Simulation summary

Crystal & Space group & System & Method & Remark & Result \\
\hline
antipolar Pbca phase of Hf$_{0.5}$Zr$_{0.5}$O$_{2}$ with 37.5% Ti substitution on the cation sublattice & - & zero stress, one Ti$_{12}$Hf$_{10}$Zr$_{10}$O$_{64}$ special quasirandom structure (SQS) & DFT (r2SCAN) & not checked against measurements & pseudocubic lattice parameter, shortest axis 4.899 Å; intermediate pseudo-cubic cell parameter 4.984 Å; longest pseudocubic lattice constant 5.148 Å \\
CoSi$_{2}$(111) without adsorbates, its outer trilayer consisting of one Co plane between two Si planes & - & surface Si atom (bonded to 3 Co, and to N of the adsorbate; 0.2 Å above the adsorbate-free surface's top heavy atom) beside intact adsorbed SiMe3(NMe2), coverage 0.91 × 10¹⁴ cm⁻² & r2SCAN ΔSCF on r2SCAN+rVV10 geometries & its lab check passed, but had no case like this & binding energy of the Si 2p3/2 photoemission line (zero at the Fermi level, calibrated using one measured line) 99.30 eV; Si 2p3/2 chemical shift referenced to the substrate's own Si 2p3/2 line -0.09 eV; initial-state contribution to the substrate-referenced silicon 2p3/2 binding-energy shift 0.11 eV; Si 2p3/2 XPS shift due to final-state effects, measured from the substrate's own peak -0.20 eV \\
CaZnSn & P63/mmc & r2SCAN structure & DFT (r2SCAN) & - & (ρ₀λ)_a, constant mean free path 94.3 ×10⁻¹⁶ Ω m²; c-axis ρ₀λ figure of merit in the constant-mean-free-path approximation 315 ×10⁻¹⁶ Ω m²; ρ$_{0λ}$ from the directionally averaged conductivity in the constant-mean-free-path approximation 123 ×10⁻¹⁶ Ω m² \\
gas-phase dissociation Ta(tBu)F4⁺ → Ta(tBu)F3 + F⁺ & - & - & ωB97M-V//ωB97X-D3(BJ) & not checked against measurements & reaction energy for dissociation at 0 K 14.77 eV \\
the reaction SiCl2(CH3)2* → SiCl(CH3)2* + Cl* on W(110) & - & - & RPBE//rev-vdW-DF2 & - & E$_{a}$,app (from the gas-phase reactant) 1.00 eV \\
the aqueous reaction NH2OH + SiH(SiH3)3 → Si(ONH2)(SiH3)3 + H2 & - & undissociated molecules at 1 mol/L in pure water, no explicit solvent & r2SCAN-D4/SMD//B3LYP-D4 & checked against only a few measurements & Gibbs free energy of reaction at 25 °C -34.8 kJ/mol \\
polar Pca2₁ HfO$_{2}$ with cation-site La and anion-site F fractions of 12.5% and 6.25% respectively & - & zero stress, single Hf$_{28}$La$_{4}$O$_{60}$F$_{4}$ SQS, homogeneous polarization switching via Pbcm, O ions crossing the cation planes & DFT (PBEsol) & the same calculation in r2SCAN+rVV10 missed its lab check; real films switch at far lower fields & E$_{c}$,int from the path's maximum slope, forward direction 17.3 MV/cm; intrinsic coercive field from the maximum slope of the switching path, backward 15.7 MV/cm \\
dissociation of gaseous SiH(NH$_{2}$)$_{2}$⁻ into SiH(NH$_{2}$)⁻ and NH$_{2}$ & - & - & ωB97M-V//ωB97X-D3(BJ) & not checked against measurements & reaction energy for dissociation at 0 K 3.69 eV \\
gaseous HfF4(OH2) & - & name: aquatetrafluorohafnium & ωB97X-D3(BJ) & - & energy of zero-point vibrations 0.896 eV; harmonic frequency of the softest vibrational mode 86 cm⁻¹; ω$_{max}$ (harmonic) 3918 cm⁻¹ \\
4H-SiC & P63mc & interstitial C, net spin 2 μB at charge 0 and 1 μB at charge -1, in a metastable form at charge -1 & DD-r2SCAN & the spin is unsure; such values missed their lab check & ΔE$_{rel}$ at q = 0, initial geometry q = -1 0.36 eV; HR factor, q = 0, starting at the q = -1 geometry 4.3; effective vibrational energy ħΩ of the charge 0 state along the 0/-1 configuration coordinate 77 meV; ΔE$_{rel}$ at q = -1, initial geometry q = 0 0.34 eV; HR factor, q = -1, starting at the q = 0 geometry 4.0; effective vibrational energy ħΩ of the charge -1 state along the 0/-1 configuration coordinate 76 meV \\
amorphous-phase InGaZnO$_{4}$ & - & O atom (of a hydroxyl; neighbours Zn at 2.00 Å (which has 4 O), Zn at 2.15 Å (4 O), In at 2.18 Å (6 O); H at 0.979 Å; 0.98 Å from the defect) at interstitial H (charge +1; as a hydroxyl; nearest metals Zn at 2.5 Å, Zn at 2.5 Å, In at 2.6 Å, Zn at 2.7 Å and Ga at 3.1 Å), spectrum broadened by 1 eV, photon energies calibrated using the experimental ZnO peak & LAK with a full core hole on r2SCAN geometries & not checked against measurements; a learned potential made the glass; includes a lasting rearrangement of the glass & σ$_{peak}$ (O K-edge absorption, 1st of 2 peaks) 1.21 Mb; O K-edge absorption cross section at the 2nd of 2 peaks 1.27 Mb \\
HCN adsorbed on the (010) surface of NiSi with mixed Ni/Si termination (lattice parameters b < a < c) & - & - & rev-vdW-DF2 & this method missed its lab check & adsorption energy E$_{ads}$ (negative = bound) -1.77 eV; energy of formation from CH$_{4}$(g), NH$_{3}$(g) and H$_{2}$(g) 1.44 eV \\
first intermediate in the aqueous cleavage of the Si-O bond of Si(CH2SiH3)(OH)2-OSiH3 (a cluster model of a low-k film or a silane's monolayer) by H3PO4 & - & 3 further explicit waters, etchant at 1 mol/L, associative path; at this point: adduct & B3LYP-D4/C-PCM & - & Si-O bond distance (bond to the leaving group) 1.737 Å \\
amorphous-phase In$_{2}$O$_{3}$ & - & In atom (with a share of the trapped electrons; neighbours O at 2.10, 2.17, 2.25, 2.28 and 2.37 Å; nearest metal In at 2.94 Å; 5.31 Å from the defect) at interstitial H (charge -1; as a hydroxyl; nearest metals In at 2.5 Å, In at 2.5 Å, In at 2.6 Å, In at 2.8 Å and In at 2.8 Å) & DFT (r2SCAN) & a learned potential made the glass; it may ionize in a larger cell; metals trap two of the electrons, and in HSE06 such forms are almost never as stable as charge +1; includes a lasting rearrangement of the glass & sphere-projected s population difference for the same atom (defective minus defect-free) 0.07 \\
a free-standing (-111) film of 6 cation layers cut from monoclinic (P21/c) HfO2 & - & bare, doped with 2 La for Hf and 1 O vacancy per 44 Å² cell, dopants in the middle layers & LDA on r2SCAN+rVV10 geometries & not checked against measurements & La doping energy ΔE with uptake of La$_{2}$O$_{3}$ (hexagonal) and release of HfO$_{2}$ (monoclinic) 0.920 eV per La; magnitude of the change in the vacuum-level step ΔE$_{vac}$ due to doping 0.32 eV \\
the product complex of the gas-phase ligand exchange ScCp3 + Al(CH3)3 → Sc(CH3)Cp2 + Al(CH3)2Cp & - & singlet & ωB97X-D3(BJ) & - & relative entropy at 298 K and 1 bar (vs. separated reactants) -193.9 J/(mol K); r(Sc–Al) for the extra bond linking the two reactants 2.84 Å; Mayer bond index of the additional Sc–Al bond joining the two reactants 0.19; r(Sc–C) for the extra bond linking the two reactants 2.45 Å; Mayer bond index of the additional Sc–C bond joining the two reactants 0.52; r(Sc–H) for the extra bond linking the two reactants 2.23 Å \\